Calculations on monoclinic AlInB2N4 [Pm, no. 6] (ε_biax = +3% in the (010) plane, all other strains zero) with DFT (r2SCAN) yield a mean electron effective mass of 0.30 m_e.

Calculations on tetragonal Ti2SrPbO6 [P4mm, no. 99] with DFT (PBEsol) (remark: doubtful) yield a mean electron effective mass of 0.69 m_e.

With GLLB-SC, we obtain for rhombohedral AlBiO3 [R32, no. 155] a mean electron effective mass of 0.67 m_e.

Calculations on orthorhombic Mn2Ca3O7 [Cmcm, no. 63] (-2.4% (001) biaxial strain) with DFT (PBEsol) (remark: doubtful: the gap is so narrow that the bands may be inverted) yield a mean electron effective mass of 0.83 m_e.

Calculations on monoclinic SiGe5N8 [Pm, no. 6] (ε_biax = +3% in the (001) plane, all other strains zero) with LAK yield a mean electron effective mass of 0.27 m_e.

With DFT (PBEsol), we obtain for trigonal Zn3CdMg2O6 [P3m1, no. 156] (ε_biax = +2.4% in the (11-20) plane, all other strains zero) a mean electron effective mass of 0.21 m_e.

Calculations on SiO2 [P6222] with DFT (PBE) yield a mean electron effective mass of 0.52 m_e. Experiment gives SiO2 (amorphous) an electron mass of 0.5 m_e (film, tunnelling effective mass, thermally grown thin oxide, Fowler-Nordheim tunnelling).

Calculations on monoclinic Hf2PbSiO8 [P2, no. 3] with MS2 yield a mean electron effective mass of 0.67 m_e.

Calculations on tetragonal Sn2MgBaO6 [P4/mmm, no. 123] with DFT (r2SCAN) yield a mean electron effective mass of 0.22 m_e.

Calculations on SrCaTi2O6 [I-42m] with DFT (PBEsol) (remark: doubtful) yield a mean electron effective mass of 0.82 m_e.

With DFT (PBEsol), we obtain for monoclinic Sn2GeSiO8 [Pm, no. 6] (ε_biax = +1.5% in the (001) plane, all other strains zero) a mean electron effective mass of 0.21 m_e.

With DFT (r2SCAN), we obtain for a two-dimensional (2D) nanosheet of BiSbSe3 a mean electron effective mass of 0.14 m_e.

With DFT (PBEsol), we obtain for orthorhombic NbPO5 ([100] axis strained uniaxially by +2%) (remark: doubtful) a mean electron effective mass of 0.80 m_e.

Calculations on 2H-WSSe (+1% (0001) biaxial strain) with GFN1-xTB (tight binding) yield a mean electron effective mass of 0.70 m_e.

With DFT (PBEsol), we obtain for a sheet of InGaS2 (+1% uniaxial strain along a shortest lattice vector, other dimensions held) a mean electron effective mass of 0.24 m_e.

With DFT (PBE), we obtain for monoclinic W2InCuO8 [P2, no. 3] ([001] axis strained uniaxially by -2%) (remark: doubtful) a mean electron effective mass of 1.78 m_e.

Calculations on monoclinic SnGeSi2O8 [P2/m, no. 10] with DFT (LDA) yield a mean electron effective mass of 0.32 m_e.

With DFT (PBEsol), we obtain for monoclinic Ti2N2O [Cc, no. 9] (-3.6% (001) biaxial strain) (remark: doubtful) a mean electron effective mass of 1.48 m_e.

With DFT (r2SCAN), we obtain for tetragonal GeZr2TiO8 [P-4m2, no. 115] a mean electron effective mass of 0.42 m_e.

Calculations on monoclinic TiHfSrBaO6 [Cm, no. 8] ([001] axis strained uniaxially by -2%) with DFT (PBE) yield a mean electron effective mass of 0.67 m_e.

With DFT (PBEsol), we obtain for tetragonal VBi2AsO8 [I-4, no. 82] a mean electron effective mass of 2.30 m_e.

With DFT (PBEsol), we obtain for orthorhombic In2Sc2YN5 [Immm, no. 71] (-1% (100) biaxial strain) a mean electron effective mass of 0.62 m_e.

Calculations on rhombohedral AgNO3 [R-3c, no. 167] with DFT (r2SCAN) (remark: doubtful) yield a mean electron effective mass of 3.21 m_e.

With DFT (PBE), we obtain for Lu2GaAlO6 [R3] a mean electron effective mass of 0.38 m_e.

Calculations on Cd8SSe7 [Pm] (+4.5% shear strain between [100] and [001]) with DFT (PBEsol) yield a mean electron effective mass of 0.06 m_e.

With optB88-vdW, we obtain for monoclinic In3Sc4N7 [C2/m, no. 12] ([010] axis strained uniaxially by +2%) a mean electron effective mass of 0.91 m_e.

Calculations on cubic Ag6HgCl8 [Fm-3m, no. 225] with WC yield a mean electron effective mass of 0.28 m_e.

Calculations on orthorhombic GeSiO4 [Cmmm, no. 65] with DFT (LDA) yield a mean electron effective mass of 0.36 m_e.

With DFT (LDA), we obtain for tetragonal SnTiCaSrO6 [I-4, no. 82] (ε_biax = -1.5% in the (100) plane, all other strains zero) (remark: doubtful) a mean electron effective mass of 0.69 m_e.

Calculations on tetragonal Hf2SrBaO6 [P4/mmm, no. 123] with DFT (PBE) yield a mean electron effective mass of 0.49 m_e.

With r2SCAN+rVV10, we obtain for tetragonal Al2LuLaO6 [P4/mmm, no. 123] a mean electron effective mass of 0.51 m_e.

Calculations on half-Heusler FeTaSb [F-43m, no. 216] ([110] axis strained uniaxially by -3%) with LDA+SOC (remark: doubtful) yield a mean electron effective mass of 0.33 m_e.